Calculated properties

[PBE] titanium dioxide (TiO2) [P4_12_12], at 4.5 gigapascals: relative enthalpy ΔH vs. the Fd-3m polymorph = -164.3 meV atom⁻¹